ωB97M-V//ωB97X-D3(BJ) run on protonolysis reaction SiCl3CH3(g) + HCl(g) → SiCl4(g) + CH4(g) finished: Eckart tunneling factor at the highest transition state (100 °C) = 1.4, Eckart tunneling factor at the highest transition state (200 °C) = 1.2, Eckart tunneling factor at the highest transition state (300 °C) = 1.1, Eckart tunneling factor at the highest transition state (400 °C) = 1.1
r²SCAN+rVV10 run on otherwise hydrogen-covered (000-1) face of 4H-SiC with bilayer steps, reaction BH2* → BH* + H* (decomposition of an adsorbed fragment; the group's H moves to a surface Si atom that is two bonds from its site) at two neighbouring atoms of a step's edge (Si-BH2 and bare Si), in-plane supercell area 2.62 nm² finished: length of the new H-Si bond in the product = 1.50 Å
CCSD(T)//ωB97X-D3(BJ) run on silyl-transfer reaction HfF4 + Si2Cl6 → Hf(SiCl3)F3 + SiCl3F in the gas phase (remark: not checked against measurements; an atom bridges the metal and another atom in the product) finished: reaction enthalpy at 298 K = 70.8 kJ/mol
r2SCAN run on amorphous In-Ga-Zn oxide (In:Ga:Zn = 1:1:2), O atom (bonded to 1 Ga and 3 Zn; 3.55 Å from the defect) at an O vacancy holding one H (charge -1; as H on metal; the missing O was bonded to 1 Ga and 2 Zn; nearest metals Zn at 1.6 Å, Ga at 1.7 Å, Zn at 2.1 Å, Zn at 3.2 Å and Ga at 3.3 Å) (remark: such values missed their lab check; a learned potential made the glass; it may ionize in a larger cell; metals trap two of the electrons, and in HSE06 such forms are almost never as stable as charge +1) finished: quadrupole coupling C_Q of ¹⁷O = 1.90 MHz, field-gradient asymmetry η = 0.85
PBEsol (partly with r²SCAN force constants) + T-matrix and Boltzmann transport run on monoclinic gallium oxide, Be-for-Ga substitution, 1 × 10²⁰ defects per cm³ on tetrahedral gallium sites, each of charge +1, excluding scattering by free electrons and holes, mean over crystal directions (remark: the same calculation in r2SCAN missed its lab check on dopants that give free carriers; the defect's scattering is probably a little low; probably a little high, from the phonon mesh) finished: reduction of the lattice thermal conductivity at 300 K = 23 %, added thermal resistivity at 300 K = 18 m K/kW
rev-vdW-DF2 run on clean monoclinic HfO2(001), ordered monolayer of the phosphonic acid C6H6F9O3P (R-PO(OH)2 → RPO3H* + H*, R = 1H,1H,2H,2H-perfluorohexyl, H* on a surface anion), 1.9 molecules per square nanometre, with 1 in the computational cell (remark: this kind of calculation missed its lab check; such changes were mostly too negative; the surface may rebuild to a lower form; protons moved, so the layer isn't quite the equation's product; includes a rearrangement of the surface) finished: change in work function on coating (the step in the vacuum level, with no band bending) = -1.04 eV
HSE06 ΔSCF on r²SCAN+rVV10 geometries run on clean In0.5Ga0.5As(110) slab, surface Ga atom (bonded to 3 As, and to C of the adsorbate; 0.2 Å below the adsorbate-free surface's top heavy atom) beside reacted GaMe3 (split into C2H6Ga (on As) and CH3 (on Ga)), coverage 0.69 × 10¹⁴ cm⁻² (remark: its lab check passed, but had no case like this; the alloy is an ordered stand-in; other products may be lower) finished: core-level Ga 2p3/2 binding-energy shift (relative to the substrate's own line) = -0.43 eV
r2SCAN run on partially Cl-substituted H–Si(111), one H per top Si atom before 5.2 H→Cl exchanges per nm², one impact of a neutral 25 eV Ar atom, θi = 0°, b = 1.16 Å from Cl at +2.0 Å and 1.16 Å from Si at −0.1 Å relative to the top, T_slab = 0 K, at max force on the projectile (remark: not checked against measurements; one trajectory, not a mean) finished: potential energy (relative to the slab at rest and the projectile far away) = 8.06 eV
harmonic transition-state theory on RPBE//rev-vdW-DF2 run on the reaction HCOOH* → HCOO* + H* on Ru(0001) precovered with 9.8 O per nm², 1.02 nm² cell (remark: any barrier to entering the layer is left out) finished: log10 of the reaction probability per collision from the gas (300 °C, if the layer doesn't block it) = -9.5
transition-state theory on HSE06-D3(BJ)//r²SCAN+rVV10 with a ωB97M-V cluster correction run on hydroxylated α-cristobalite SiO2(101) (single silanols, 4.9 OH/nm²), reaction O-Si(OEt)3* + H2O2 → O-Si(OEt)2(OOH)* + EtOH (co-reactant's ligand exchange; following O-H* + Si(OEt)4 → O-Si(OEt)3* + EtOH; the grafted Si is bonded to one O of the surface), A_cell = 1.63 nm² (remark: r2SCAN+rVV10 missed its lab check on barriers; a lower path may exist; this method's largest rise lies between other states) finished: log10 of the rate of crossing the barrier in s⁻¹ (from the gas at 1 Torr, per free site, 100 °C) = -7.1, log10 of the rate of crossing the barrier in s⁻¹ (from the gas at 1 Torr, per free site, 200 °C) = -5.4, log10 of the rate of crossing the barrier in s⁻¹ (from the gas at 1 Torr, per free site, 300 °C) = -4.3, log10 of the rate of crossing the barrier in s⁻¹ (from the gas at 1 Torr, per free site, 400 °C) = -3.4, log10 of the rate constant of crossing the barrier in s⁻¹ (from the adsorbed state, 100 °C) = -3.5, log10 of the rate constant of crossing the barrier in s⁻¹ (from the adsorbed state, 200 °C) = -0.2
r²SCAN+rVV10 run on isolated Ru adatom at a close-packed step edge of Pd(100) (remark: the adatom is metastable, as it's lower once it enters or rearranges the surface; the slab's magnetism may be an artefact) finished: energy at the step's foot relative to the terrace = -0.431 eV
G0W0@ωB97X-D3(BJ)//ωB97X-D3(BJ) run on gaseous AsCl2(NHMe), name: dichloro(methylamino)arsine (remark: not checked against measurements) finished: binding energy of occupied level 13 (counted from the highest, with levels of like energy grouped) = 22.6 eV, binding energy of occupied level 14 (counted from the highest, with levels of like energy grouped) = 24.7 eV, binding energy of occupied level 15 (counted from the highest, with levels of like energy grouped) = 25.7 eV, binding energy of occupied level 16 (counted from the highest, with levels of like energy grouped) = 28.3 eV
HSE06//r²SCAN+rVV10 run on HBr-modified α-Al2O3(1-102) (4.1 molecules/nm² adsorbed on the bare surface), 1.22 nm² slab cell finished: highest occupied level of the slab's upper half (relative to vacuum) = -8.49 eV, lowest unoccupied level of the slab's upper half (relative to vacuum) = -2.58 eV
DD-r²SCAN run on HZO (#7), H–F defect pair (H_i–F_O), on the O sublattice with 1 Hf and 2 Zr neighbours, average bond length 2.11 Å, total magnetization 1 μB for q = -1 and 0 μB for q = -2 (remark: one charge is never the lowest (negative U); one vibration describes it poorly; the host also self-traps holes; from an extrapolated curve; such barriers missed their lab check, and real ones can be far lower) finished: Marcus capture barrier (hole capture at charge -2) = 1.79 eV
PBE0-D3(BJ)/SMD//B3LYP-D4 with 12 explicit outer waters run on the aqueous equilibrium [Bi(C3H4N2)(H2O)7]³⁺ + C3H4N2 ⇌ [Bi(C3H4N2)2(H2O)6]³⁺ + H2O, ligand, in any protonation state: pyrazole (remark: the same calculation in ωB97M-V/SMD missed its lab check; the method's mean absolute error on like measurements is 3.3 log units) finished: log10 of the binding constant at 25 °C = 1.5
HSE06 on r²SCAN geometries run on a-InZnO (In:Zn = 5:1), H atom (neighbours Zn at 1.74 Å (which has 4 O), In at 2.00 Å (4 O); nearest O at 2.80 and 2.85 Å) at an O vacancy holding one H (charge +1; as H on metal; the missing O was bonded to 2 In and 1 Zn; nearest metals Zn at 1.9 Å, In at 2.2 Å, In at 2.5 Å, Zn at 3.2 Å and In at 3.2 Å) (remark: such values missed their lab check, which had only other elements; a learned potential made the glass) finished: quadrupole coupling C_Q of ²H = 0.042 MHz, field-gradient asymmetry η = 0.57
LC-ωPBE-D3(BJ)/SMD//B3LYP-D4 with no outer waters run on aqueous conversion of [Sr(C6H5O2)(H2O)7]⁺ (square antiprismatic, singlet, ligand bound by 1 phenolic O, protonated at phenolic O) to [Sr(C6H5O2)(H2O)6]⁺ (dodecahedral, singlet, ligand bound by 1 phenolic O and 1 phenolic OH, protonated at coordinated phenolic O), balanced by liquid water; ligand, in any protonation state: catecholate (remark: not checked against measurements) finished: standard Gibbs energy change at 25 °C = -8.0 kJ/mol
HSE06 run on tetragonal polymorph of HfO2 (P42/nmc) with 6.25% of its cation sites taken by Y and 3.12% by W, cell and ions relaxed to zero stress, single Hf29Y2WO64 SQS cell (remark: the same calculation in r2SCAN+rVV10 missed its lab check; the tetragonal cell is distorted, and is tetragonal only on average; functionals disagree widely) finished: mean static permittivity (at fixed strain) = 45.0, lowest principal static permittivity (at fixed strain) = 20.2, middle principal static permittivity (at fixed strain) = 46.4, highest principal static permittivity (at fixed strain) = 68.5
rev-vdW-DF2//r²SCAN+rVV10 run on otherwise clean Si(001)-2×1, with one Ge atom in the nearest like top site that isn't bonded to the site, reaction SiH2Cl* → SiH2* + Cl* (decomposition of an adsorbed fragment; the group's Cl moves to a surface Si atom that is three or more bonds from its site, and its Si atom bonds to a surface Si atom that is two bonds from its site) at the two atoms of one dimer (Si-SiH2Cl and Si-Cl), 2.36 nm² cell (remark: not checked against measurements; a state with two lone dangling bonds may have a lower, spin-polarized form; the reference surface relaxed to a lower form) finished: reaction energy = -0.29 eV
LAK on r²SCAN geometries run on amorphous 4:2:3 indium-gallium-zinc oxide, Ga atom (bonded to 5 O; 3.75 Å from the defect) at an O vacancy with one H 3.5 Å away (charge -1; as H on metal; the missing O was bonded to 3 In and 1 Zn; the metals nearest to the vacant site are In at 1.9 Å, In at 2.2 Å, In at 2.2 Å, In at 2.4 Å and Zn at 2.9 Å) (remark: such values missed their lab check; a learned potential made the glass; it may ionize in a larger cell; metals trap two of the electrons, and in HSE06 such forms are almost never as stable as charge +1) finished: quadrupole coupling C_Q of ⁷¹Ga = 22.3 MHz
transition-state theory on r²SCAN+rVV10 run on β-Si3N4(0001) surface with 6.0 OH groups and 6.0 NH groups per nm², etch step (*N)2(*NH)SiF + HF(g) + HF(g) → (*N)(*NH)SiF2 + *NH + HF(g) (HF breaking the Si-N back bond (to *N), with a second HF as the proton's relay), A_cell = 1.50 nm² (remark: this method missed its lab check on barriers; the surface is metastable, as it has a lower form) finished: log10 of the rate constant of crossing the barrier in s⁻¹ (from the adsorbed state, 25 °C) = -8.0, log10 of the rate constant of crossing the barrier in s⁻¹ (from the adsorbed state, 250 °C) = 0.5, log10 of the rate constant of crossing the barrier in s⁻¹ (from the adsorbed state, 600 °C) = 4.9
transition-state theory on RPBE with r²SCAN+rVV10's prefactor run on a single Mg adatom at a B step (with a triangular microfacet) of Au(111) (remark: the same calculation in r2SCAN+rVV10 missed its lab check on barriers; only a scale, as the barrier is under 3 kT) finished: rate per path of hopping along the step's foot (400 °C) = 1.5e+11 s⁻¹
RPBE on r²SCAN geometries run on dinickel silicide (#62), Sn-for-Si substitution, rich limits from the elemental reference phases or the onset of spontaneous vacancy formation, neglecting secondary compound phases (remark: not checked against measurements) finished: solution energy (Ni-rich, Sn from bulk Sn) = 0.14 eV, solution energy (Si-rich, Sn from bulk Sn) = 1.68 eV
HSE06 on r²SCAN geometries run on amorphous Ga-Zn oxide (Ga:Zn = 1:2), O atom (bonded to 4 Zn; 3.78 Å from the defect) at interstitial H (charge +1; as a hydroxyl; nearest metals Zn at 2.2 Å, Ga at 2.5 Å, Zn at 2.5 Å, Zn at 2.9 Å and Ga at 3.0 Å) (remark: such values missed their lab check; a learned potential made the glass) finished: quadrupole coupling C_Q of ¹⁷O = 2.78 MHz